| Compound | Symmetry | Case | Theory | Remark | Result |
|---|---|---|---|---|---|
| tetragonal Br2Fr2K2O | I4/mmm | constrained to the Fr2K2OI2 lattice | PBEsol | without LO-TO splitting | highest zone-center phonon frequency 270 cm⁻¹ |
| trigonal GeMoSi | P3212 | - | PBEsol | - | bulk modulus 200 GPa |
| rhombohedral MgSi2 (magnesium silicide) | R-3m | - | TM | - | density of states within about 0.2 eV of the Fermi level 0.257 states/eV per atom; mean Fermi velocity 7.940 10⁵ m/s |
| rhombohedral AlAsIn4Sb4 | R3m | - | r²SCAN | - | lattice constant a 4.522 Å; lattice constant c 55.33 Å; density 5.329 g/cm³; mean distance to the nearest neighbour 2.729 Å |
| CaS2 | Immm | - | SevenNet-l3i5 (machine-learned potential) | - | formation energy -1.33 eV per atom |
| Ni5PTe2 | I4/mmm | - | PBEsol+DMFT | - | largest lasting moment of a d shell in the paramagnet 0.075 μB; largest instantaneous moment of a d shell 0.993 μB; mass enhancement of the quasiparticles 1.333 |
| trigonal Cd3S2Se4Zn3 | P3m1 | +1.6% strain along [1-100], no Poisson relaxation | r²SCAN | without LO-TO splitting | highest zone-center phonon frequency 316 cm⁻¹ |
| orthorhombic Ti3Mo intermetallic | Cmcm | - | PBEsol | - | lowest optical phonon at the zone centre (negative if imaginary) 48.02 cm⁻¹ |
| SrCa3P2 | R-3m | - | r2SCAN+D3(BJ) | - | volume 36.0 Å³ per atom |
| monoclinic Pt4PdAu intermetallic | P2/m | - | r²SCAN | - | density of states within about 0.4 eV of the Fermi level 1.275 states/eV per atom; highest zone-centre vibration of the computed cell 198.7 cm⁻¹; energy of mixing from Pt2Pd and Pt2Au in the I4/mmm structure -8.207 meV/atom |
| Ca2NF | R-3m | - | r²SCAN | - | volume 15.3 Å³ per atom |
| WPd4 | I4/m | - | PBEsol+DMFT | - | largest lasting moment of a d shell in the paramagnet 0.024 μB; largest instantaneous moment of a d shell 0.770 μB; mass enhancement of the quasiparticles 1.027 |
| orthorhombic CaCdZn2S4 (calcium cadmium zinc sulfide) | Amm2 | +1.5% strain along [100], no Poisson relaxation | r2SCAN+D4 | - | mean electronic relative permittivity 5.013; long-wavelength refractive index (mean over directions) 2.239 |
| tetragonal copper nitroprusside (C5CuFeN6O) | - | -1.2% equibiaxial strain in (001) | SevenNet-l3i5+D3(BJ) (machine-learned potential) | without LO-TO splitting | highest zone-center phonon frequency 2275 cm⁻¹ |
| rhombohedral CsBiIn2Br6 (cesium bismuth indium bromide) | R3 | - | AM05 | - | mean electron effective mass 1.04 electron masses |
| tetragonal Mg4RhCu intermetallic | P4/mmm | - | r²SCAN | - | density of states within about 0.2 eV of the Fermi level 0.269 states/eV per atom; Drude plasma energy (mean over directions) 6.049 eV; Drude plasma energy (in the basal plane) 6.275 eV; Drude plasma energy (along c) 5.569 eV; resistivity times mean free path, ρλ (mean over directions) 13.20 10⁻¹⁶ Ω m²; resistivity times mean free path, ρλ (in the basal plane) 12.31 10⁻¹⁶ Ω m² |